Computed values

Task: estimate the transition-state theory on r²SCAN+rVV10 result for the reaction MoCl5 → MoCl4* + Cl* at a full inhibitor layer of benzenethiol (bound by PhSH → C6H5S* + ½ H2; 2.8 per nm²) on bare TiN(100) (1.78 nm² cell, gas at 10 Pa) (remark: not checked against measurements; a lower path may exist; from a constrained structure, not a true saddle; the inhibitors move aside, over an unknown barrier; the rate leaves out the wait in a deeper state, so may be far too fast; the top may be a constrained point on the way into the layer; with estimated vibrations).
Answer: activation energy for reaction out of the adsorbed state from the Arrhenius equation at 400 °C 2.42 eV, log10(ν / s⁻¹) of the reaction out of the adsorbed state at 400 °C 14.6, common logarithm of the forward reaction rate coefficient (per second, from the adsorbed state) at 400 °C -3.6, log10 of the backward rate constant (s⁻¹) at 400 °C -5.0 and log10 γ (γ = reaction probability per collision) at 400 °C -0.3

Q: What does transition-state theory on HSE06-D3(BJ)//r²SCAN+rVV10 give for the reaction N-H* + MoO2Cl2 → N-MoO2Cl* + HCl at a full inhibitor layer of aniline (bound by aniline + NH2* → C6H6N* + NH3; 3.8 per nm²), less one molecule per cell, on monoclinic HfO2(001) (aminated, bridging NH2: 3.8 nm⁻², bridging OH: 3.8 nm⁻²) (at a gas pressure of 10 Pa, in a 1.06 nm² simulation cell) (remark: not checked against measurements; an unconfirmed saddle; the slab has a lower form; with estimated vibrations)?
A: The activation energy for reaction out of the adsorbed state from the Arrhenius equation at 400 °C is 0.96 eV, the common logarithm of the forward reaction rate coefficient (per second, from the adsorbed state) at 400 °C is 6.0, the log10 of the backward rate constant (s⁻¹) at 400 °C is 9.0 and the log10 γ (γ = reaction probability per collision) at 400 °C is -0.5.

Q: What does transition-state theory on optB88-vdW//r²SCAN+rVV10 give for the reaction Hf(MeCp)2Me2 → C14H19Hf* + H* (by C-H scission; Hf(MeCp)2Me2 = dimethylbis(methylcyclopentadienyl)hafnium) at a full inhibitor layer of acetic acid (bound by AcOH → C2H3O2* + ½ H2; 7.4 per nm²), less one molecule per cell, on clean W(110) surface (at a gas pressure of 10 Pa, in a 1.48 nm² simulation cell) (remark: not checked against measurements; its electronic state is in doubt; with estimated vibrations)?
A: The activation energy for reaction out of the adsorbed state from the Arrhenius equation at 250 °C is 2.29 eV and the common logarithm of the forward reaction rate coefficient (per second, from the adsorbed state) at 250 °C is -10.7.

Task: estimate the transition-state theory on HSE06-D3(BJ)//r²SCAN+rVV10 result for the reaction O-H* + Ru(EtCp)2 → O-Ru(EtCp)* + EtCpH (Ru(EtCp)2 = bis(ethylcyclopentadienyl)ruthenium) at a full inhibitor layer of phenylphosphonic acid (bound by PhPO3H2 + OH* → PC6H6O3* + H2O; 3.4 per nm²), less one molecule per cell, on amorphous SiO2 with 4.1 OH/nm² (at a gas pressure of 10 Pa, in a 1.45 nm² simulation cell) (remark: not checked against measurements; from a constrained structure, not a true saddle; one patch of a glass that a learned potential made; the slab has a lower form; with estimated vibrations).
Answer: activation energy for reaction out of the adsorbed state from the Arrhenius equation at 250 °C 2.58 eV, common logarithm of the forward reaction rate coefficient (per second, from the adsorbed state) at 250 °C -13.8 and log10 γ (γ = reaction probability per collision) at 250 °C -25.3

Task: estimate the transition-state theory on rev-vdW-DF2//r²SCAN+rVV10 result for the reaction Ru(tmm)(CO)3 → C7H5O3Ru* + H* (by C-H scission; Ru(tmm)(CO)3 = tricarbonyl(trimethylenemethane)ruthenium) at a full inhibitor layer of p-toluidine (bound by toluidine → C7H8N* + ½ H2; 1.9 per nm²) on clean Ru(0001) surface (at a gas pressure of 10 Pa, in a 1.57 nm² simulation cell) (remark: not checked against measurements; the inhibitors move aside, over an unknown barrier; with estimated vibrations).
Answer: activation energy for reaction out of the adsorbed state from the Arrhenius equation at 250 °C 1.26 eV, common logarithm of the forward reaction rate coefficient (per second, from the adsorbed state) at 250 °C 0.3 and log10 γ (γ = reaction probability per collision) at 250 °C -14.1